Calculated properties

We ran r2SCAN on tetragonal MgGa2Sn (P4/mmm) and found that its field gradient Vzz (Mg) is -0.12 ×10²¹ V/m², its field gradient's asymmetry (Mg) is 0.00, its quadrupole coupling size (Mg) is 0.562 MHz, its highest NQR line (Mg) is 0.169 MHz, its field gradient Vzz (Ga) is 2.43 ×10²¹ V/m² and its field gradient's asymmetry (Ga) is 0.47. We ran r2SCAN on monoclinic InGaF4 (C2/c) and found that its mean Bader basin volume (In) is 25.3 Å³, its mean Bader basin volume (Ga) is 6.5 Å³ and its mean Bader basin volume (F) is 13.4 Å³. We ran r²SCAN+rVV10 on monoclinic Sb3Te2S8 (C2/m) and found that its interband ε2 (3 eV) is 15 and its interband ε2 (5 eV) is 7.3. When Fe-57 Moessbauer spectrometry of monoclinic Na4ZnFeO6 (C2) is calculated with r2SCAN, the isomer shift against α-iron (Fe) is -0.23 mm/s, the quadrupole splitting (Fe) is 0.33 mm/s, the field gradient Vzz (Fe) is 1.74 ×10²¹ V/m², the field gradient's asymmetry (Fe) is 0.89 and the spin moment in atomic sphere (Fe) is 2.39 μB. We ran r2SCAN on tetragonal ScWIr6 (P4/mmm) and found that its bulk modulus is 317 GPa. We ran r2SCAN on La3Mg3Ir2Pd (P-62m) and found that its plasma frequency is 2.71 eV, its rms Fermi velocity is 3.32 ×10⁵ m/s, its resistivity times mean free path is 24.6 ×10⁻¹⁶ Ω m², its lowest plasma frequency is 2.33 eV, its highest plasma frequency is 3.35 eV and its resistivity times mean free path along best axis is 15.6 ×10⁻¹⁶ Ω m². When hexagonal ScZr11 (P6/mmm) is calculated with r2SCAN, the interband ε2 (3 eV) is 16 and the interband ε2 (5 eV) is 8.7. We ran r2SCAN on orthorhombic Ba4AlGe3 (Pmm2) and found that its log moment slope with log volume is -0.69 and its hydrostatic bulk modulus is 29.9 GPa. When tetragonal KNaLiPS4 (I-4) is calculated with r2SCAN, the volume is 22.9 Å³/atom. When monoclinic ScTa3Mn8 (Cm) is calculated with r2SCAN, the energy of formation is -0.06 eV/atom. When tetragonal Ca2AgAl4Si3 (P-4m2) is calculated with r2SCAN, the nearest neighbours (Al–Si) is 2.48 Å, the nearest neighbours (Ag–Al) is 2.56 Å and the nearest neighbours (Ca–Al) is 3.30 Å. When cubic SrIr4Bi12 (Im-3) is calculated with r²SCAN+rVV10, the energy of formation is -0.17 eV/atom. We ran r2SCAN on tetragonal Sc6ZrSn (P4/mmm) and found that its permittivity at 633 nm (ε1) is -3.8 and its permittivity at 633 nm (ε2) is 18. We ran r2SCAN on tetragonal Nb9Mn4Ge (I4/mcm) and found that its nearest neighbours (Mn–Mn) is 2.55 Å, its nearest neighbours (Ge–Ge) is 2.58 Å and its nearest neighbours (Nb–Nb) is 2.58 Å. When Sr5InGa5 (P-6m2) is calculated with r2SCAN, the interband ε2 (0.5 eV) is 50, the interband ε2 (0.75 eV) is 31, the interband ε2 (1 eV) is 30, the interband ε2 (1.25 eV) is 26, the interband ε2 (1.5 eV) is 22 and the interband ε2 (2 eV) is 17. When tetragonal HfGa2Al3 (P-4m2) is calculated with r2SCAN, the electrons per atom (filled shells, Hf 5d) is 3.5, the band centre from the Fermi level (filled shells, Hf 5d) is -2.60 eV, the electrons per atom (filled shells, Ga 4s) is 1.1, the band centre from the Fermi level (filled shells, Ga 4s) is -6.54 eV, the electrons per atom (filled shells, Ga 4p) is 2.2 and the band centre from the Fermi level (filled shells, Ga 4p) is -3.28 eV.